{"compound": "AlH(CH3)2* → Al(CH3)2* + H* on Cl-precovered, Al-terminated Al3Ti(110) (10.0 Cl/nm²)", "system": "in-plane cell area 1.4 nm²", "method": "optB88-vdW//rev-vdW-DF2", "remark": "this method puts whole depositions too far uphill; the surface itself rearranges; an adsorbed state may be short-lived; the layer rearranges into a lower form than its reference; the layer has a lower arrangement that the search missed; may include a further rebuilding of the surface", "energy of reaction with all species adsorbed separately [eV]": -0.39}
{"compound": "α-quartz SiO2(0001) with 9.7 F per nm², after adsorbing 1.4 HF per nm²", "system": "removal of one surface atom as SiF4(g), 1.44 nm² cell", "method": "rev-vdW-DF2//r2SCAN+rVV10", "remark": "not checked against measurements; a rebuilt layer, which a real surface needn't reach; an upper bound", "E_removal (easiest site found, any ligands from the surface) [eV]": 1.91}
{"compound": "Pca2₁ ZrO2 with 6.25% Ga on cation sites, compensated by vacancies on 1.56% of O sites", "system": "(001)-oriented film at -2% epitaxial strain, biaxial, one Zr30Ga2O63 special quasirandom structure, uniform switching through the t-phase", "method": "DFT (PBEsol)", "remark": "the same calculation in r2SCAN+rVV10 missed its lab check; real films switch at far lower fields", "intrinsic switching field from the maximum slope of the energy path, forward [MV/cm]": 10.7, "ideal coercive field from the steepest point of the switching energy profile, backward [MV/cm]": 7.3}
{"compound": "hydroxylated monoclinic-phase HfO2(001) at 7.6 bridging OH per nm²", "system": "reaction O-AlEt2* + H2O → O-AlEt(OH)* + C2H6 (co-reactant's ligand exchange; following O-H* + AlEt3 → O-AlEt2* + C2H6; the grafted Al is bonded to two O of the surface), in-plane supercell area of 1.06 nm²", "method": "r2SCAN+rVV10", "remark": "this method missed its lab check on barriers; the barrier may be largely the molecule's release from another site", "reaction barrier with respect to the adsorbed initial state [eV]": 0.68, "energy of the transition state with respect to the infinitely separated reactants [eV]": -0.37, "reverse barrier from the adsorbed products [eV]": 2.34}
{"compound": "V2N", "space_group": "P-31m", "system": "B trapped at a vacancy of N, the lowest of the inequivalent N sites, B next to 6 V", "method": "r2SCAN meta-GGA", "q_Bader(B) [e]": -1.59, "V_Bader(B) [Å3]": 11.1}
{"compound": "Pca2₁ Hf0.5Zr0.5O2 with 12.5% Gd on cation sites, compensated by vacancies on 3.12% of O sites", "system": "in-plane cell vectors of the polar phase's (001) plane scaled by -2% biaxial strain, own orientation of lowest energy, one special quasi-random Hf14Zr14Gd4O62 cell", "method": "HSE06 on r2SCAN+rVV10 geometries", "remark": "not checked against measurements; 4f levels left out", "offset of the highest occupied level from that of the polar Pca2_1 film, aligned at the anions [eV]": -0.09, "CBM position referenced to the CBM of the polar Pca21 film, using anion alignment [eV]": -0.14}
{"compound": "free-standing (101)-oriented anatase TiO2 film (I41/amd, 6 cation layers thick)", "system": "2×1 cell, bare, 2 Nd and 1 V_O per 39 Å² cell with Nd substituted for Ti, dopants in the outermost cation layer", "method": "r2SCAN+rVV10", "remark": "this method missed its lab check", "segregation energy from the film center, negative if favorable [eV per Nd]": -0.263}
{"compound": "interstitial O2 in low-density a-InGaZnO4 (4.75 g/cm³)", "system": "adjacent to a void, where the 0 charge state is a spin-triplet O2 molecule with one O coordinated to Zn at 2.42 Å and the other to no cation", "method": "r2SCAN meta-GGA", "remark": "a learned potential made the glass; not checked against measurements, and a related check on crystals missed; one site in one model", "(2-/0) level's depth below the conduction band minimum [eV]": 0.22}
{"compound": "single H dopant replacing a host atom 1.8 Å under the Cu(100) surface", "system": "H at the vacancy edge, cost of creating the vacancy included", "method": "r2SCAN+rVV10 on rescaled rev-vdW-DF2 geometries", "remark": "the same calculation in rev-vdW-DF2 missed its lab check on pure metals", "ΔE_sub for H replacing Cu, gas-phase ½ H2 and solid Cu references [eV]": 0.51, "energy change on moving the impurity to this site from an equivalent site 5.4 Å below the surface [eV]": -0.80}
{"compound": "reaction Ru(Me-amd)2(CO)2* + O* → Ru(Me-amd)2(CO)* + CO2* on Ru(0001) precovered with 5.0 O per nm²", "system": "1.59 nm² cell, Me-amd: N,N'-dimethylacetamidinate", "method": "harmonic transition-state theory on r2SCAN+rVV10//rev-vdW-DF2", "remark": "the same calculation in rev-vdW-DF2 missed its lab check on clean surfaces' barriers; the barrier may be far too high, as the path may not begin at the reactant's lowest pose; a lower path, on which other bonds change too, may exist; the barrier may be too low, as DFT didn't follow the whole path; DFT didn't follow the whole path; may be too fast, as any rise to the separated fragments isn't counted", "base-10 logarithm of the per-site forward rate constant in s⁻¹ at 200 °C and unit coverages": -16.6, "base-10 logarithm of the per-site forward rate constant in s⁻¹ at 300 °C and unit coverages": -11.1, "base-10 logarithm of the per-site forward rate constant in s⁻¹ at 400 °C and unit coverages": -7.2}
{"compound": "B at the Σ9 (114)[1-10] symmetric tilt grain boundary in fcc Ir", "system": "interstitial, 0.8 solute atoms per nm²", "method": "LAK + Landauer transport", "remark": "the same calculation in r2SCAN missed its lab check on pure metals' clean boundaries; a lower structure may exist; may not be converged", "segregation-induced change in GB specific resistance [fΩ m²]": -0.020, "RA [fΩ m²]": 0.550, "⟨R⟩, average electron reflection probability [%]": 52.5, "areal Landauer conductance [×10¹⁵ S/m²]": 0.9556}
{"compound": "activated complex in the gas-phase protolytic reaction between Ga(CH3)(OH)2 and H2O that yields Ga(OH)3 and CH4", "system": "on the S = 0 spin surface", "method": "ωB97X-D3(BJ)", "H···C separation in the nascent bond [Å]": 1.42, "MBO of the forming H–C bond": 0.45}
{"compound": "pristine aluminum (111) substrate", "system": "N atom (bonded to N, and to 3 Al of the surface) of intact adsorbed N2O, surface coverage 0.91 nm⁻²", "method": "r2SCAN ΔSCF on r2SCAN+rVV10 geometries", "remark": "not checked against measurements; at best metastable, as a reacted form is lower", "N 1s XPS BE shift (ref. N bonded to N in N2O gas, adsorbate-free surface WF added) [eV]": -6.50, "ΔBE_initial(N 1s) vs N bonded to N in gas-phase N2O (adsorbate-free surface WF added) [eV]": -1.51, "N 1s binding-energy shift due to final-state effects (relative to N bonded to N in N2O gas, with the adsorbate-free surface's work function added) [eV]": -4.99}
{"compound": "amorphous In-Zn oxide (In:Zn = 5:1)", "system": "O atom (bonded to 3 In; 3.33 Å from the defect) at interstitial H (charge -1; as H on metal; nearest metals In at 1.9 Å, In at 2.0 Å, In at 2.8 Å, Zn at 3.0 Å and In at 3.2 Å)", "method": "r2SCAN meta-GGA", "remark": "such values missed their lab check; a learned potential made the glass; usually not the lowest form at this charge; includes a lasting rearrangement of the glass", "electric quadrupole coupling constant C_Q of the O-17 nucleus [MHz]": 4.91, "η_Q": 0.72}
{"compound": "non-crystalline In–Ga–Zn oxide with [In]:[Ga]:[Zn] = 1:1:2", "system": "O atom (bonded to 2 Ga and 1 Zn; 3.18 Å from the defect) at an O vacancy holding one H (charge +1; as H on metal; the missing O was bonded to 2 Ga and 1 Zn; nearest metals Ga at 1.7 Å, Zn at 2.1 Å, Ga at 2.4 Å, Zn at 3.5 Å and Zn at 3.6 Å)", "method": "r2SCAN meta-GGA", "remark": "such values missed their lab check; a learned potential made the glass", "electric quadrupole coupling constant C_Q of the O-17 nucleus [MHz]": 5.44, "η_Q": 0.54}
{"compound": "GeS2 (amorphous)", "system": "one HF molecule, at the migration bottleneck of one glass model, centred 2.37 Å from the nearest atom before gas insertion, tightest contact 2.02 Å from guest H to host S", "method": "rev-vdW-DF2 on r2SCAN+rVV10 geometries", "remark": "not checked against measurements; a learned potential made the glass", "activation energy of permeability (peak of the lowest-barrier path across the glass, gas-phase reference) [eV]": -0.02, "diffusion barrier (highest point on the lowest-barrier path through the glass, relative to the lowest-energy site) [eV]": 0.41}